Computed values

Ag2I3Br (P-1) by HSE06, with r2SCAN's spin-orbit correction => calculated bandgap of the PV cell absorber 1.47 eV
AlFe8Sc3 (#160) by r²SCAN => D_calc 5.94 g cm⁻³, decomposition energy ΔEd (compound minus competing phases) 33 meV atom⁻¹, atomization energy per atom 4.57 eV per atom, DOS at EF 0.56 per eV per atom
Gd2Fe2CP2 (C2/m) by r²SCAN => calculated energy gap 0.0 eV
Pt2Sr (#227) by the RPA on formation and cohesion (on r2SCAN's orbitals) => E_coh (RPA) 5.12 eV per atom, ΔEf^RPA -0.894 eV per atom
CrBa3O5 (#140) by the RPA on the spins' coupling (on r2SCAN+U's orbitals) (remark: too small to rank the orders) => RPA energy difference ΔE = E(AFM) − E(FM) -1 meV per magnetic atom
(100) RuThSi3 surface (#107) by r²SCAN => workfunction 4.0 eV
(013) GaFeMn surface (#62) by r²SCAN => workfunction 4.3 eV
YBr2Cl (#12) by HSE06 => calculated energy gap 5.0 eV
Mn3Mo3B8 (#25) by r²SCAN => bulk modulus 230 GPa
(0001) Al3Mn surface (#187) by r²SCAN => specific surface energy 1.4 J m-2
cristobalite-like germanium(IV) selenide (#122) by r2SCAN+rVV10 => atomic volume 27 A^3/atom
SrGa12O19 (P63mc) by r²SCAN => atomic volume 10 A^3/atom
NaCl-type strontium monosulfide by r²SCAN => formation energy from the elements -2.5 eV per atom [expt.: formation enthalpy = -452.6 kJ/mol (298 K)]
diiron nitride (#2) by r²SCAN => formation energy from the elements 0.0 eV per atom [expt.: Fe2N (phase not stated): formation enthalpy = -3.762 kJ/mol (298 K)]
LaAu (Pnma) by r²SCAN => D_calc 10.10 g cm⁻³, decomposition energy ΔEd (compound minus competing phases) -73 meV atom⁻¹, atomization energy per atom 4.57 eV per atom, DOS at EF 0.71 per eV per atom
Mg3CaSi4O12 (#5) by HSE06 => calculated smallest valence-to-conduction band separation at the same k-point 6.74 eV